Q: What does r²SCAN give for the H_i^{×} defect in β-bismuth(III) fluoride (32-atom supercell)?
A: The net spin magnetisation per cell is 1 μ_B and the maximum atom-resolved spin moment is 0.208 μ_B.

Q: What does HSE give for the Zn_Cu defect in orthorhombic CuYBaS3 (Cmcm, No. 63) (substitution level 1/6)?
A: The theoretical max. energy gap near E_F is 2.107 eV and the theoretical HOMO-LUMO energy gap ΔE_HL is 0.000 eV.

Q: What does HSE give for Sc2Se3 (C2/c)?
A: The theoretical max. energy gap near E_F is 1.401 eV and the theoretical HOMO-LUMO energy gap ΔE_HL is 1.401 eV.
Measurements on Sc2Se3 (Fddd) find a band gap of 2.13 eV.

Task: estimate the r²SCAN result for a (110) slab of Heusler SnMnNi2 (t_film = 6.3 Å).
Answer: work function φ 4.6 eV

Q: What does r²SCAN give for the Sc_Ba defect in double perovskite barium indium tantalate (substitution level 1/8)?
A: The net spin magnetisation per cell is 1 μ_B and the maximum atom-resolved spin moment is 0.475 μ_B.

Task: estimate the PBEsol+DMFT result for Na substituting for Ca in orthorhombic CaVO3 (Pnma) (1 in 8).
Answer: long-time d-shell moment in the paramagnet (maximum over sites) 0.353 μ_B and maximum instantaneous local moment of a d shell 1.557 μ_B

Task: estimate the GGA-PBEsol result for monoclinic In2Ag2SO3 (Pm, No. 6).
Answer: frequency of the highest optical mode at Γ in the computed cell 504.9 cm-1

Q: What does PBEsol+DMFT give for a (110) slab of tetragonal Ir2MnHf3 (P4/mmm, No. 123) (t_film = 4.6 Å)?
A: The theoretical band gap E_g is 0.0 eV.

Q: What does r²SCAN give for the Li_Ga defect (site 2 of 3) in orthorhombic Ga4Pd3PtBa2 (C222, No. 21) (substitution level 1/12)?
A: The DOS within ~0.4 eV of E_F is 0.491 states/eV per atom.

Task: estimate the optPBE-vdW result for trigonal AgPt2Mg6 (P-3m1, No. 164).
Answer: DOS within ~0.2 eV of E_F 0.354 states/eV per atom

Task: estimate the r2SCAN+D3(BJ)-ATM result for a (11-20) slab of trigonal GaYGe (P3m1, No. 156) (t_film = 6.2 Å) (remark: doubtful: the cell's symmetry or starting geometry may have kept it from a lower structure).
Answer: work function φ 4.2 eV

Task: estimate the r2SCAN+SOC result for the W_V defect (site 2 of 8) in monoclinic CoIrV2Ge2 (Pm, No. 6) (substitution level 1/16) (remark: doubtful: it includes the strain energy of another functional's geometry).
Answer: substitution energy E_sub 1.4 eV